DFT results

- M-phase (P21/c) ZrO₂ (001) film with 2 layers of metal ions and vacuum on both sides, 2 H₂O(ads) per side per cell, cell area 27 Å²: HSE06 on r2SCAN+rVV10 geometries (remark: this method missed its lab check; sensitive to the arrangement of H; the k-mesh can miss a band edge) IP (bulk VBM, average of both sides) 7.09 eV
- Pca2_1 HfO₂ (010) slab in vacuum (6 cation layers), top and bottom surfaces each with 1 NH replacing oxygen per 26 Å² cell, polar direction c: one-shot HSE06 on r2SCAN+rVV10 orbitals and geometries (remark: not checked against measurements; sensitive to the arrangement of H; the k-mesh can miss a band edge) ionisation energy (mean of both faces) 6.36 eV, E_vac − E_CBM averaged over both faces 2.05 eV, calculated band gap (counting any surface states) 4.3 eV
- a free-standing (100) film of 8 cation layers cut from tetragonal (P42/nmc) Hf0.5Zr0.5O2, indexed on a 3.6 × 3.6 × 5.2 Å cell, Hf and Zr in alternate planes, with 3 H2O taken up on each face per 37 Å² cell: one-shot HSE06 on r2SCAN+rVV10 orbitals and geometries (remark: this method missed its lab check; it may have no barrier to the lower form; some molecules are loosely bound and turn easily; sensitive to the arrangement of H; only metastable; the k-mesh can miss a band edge) IP (bulk VBM, average of both sides) 7.34 eV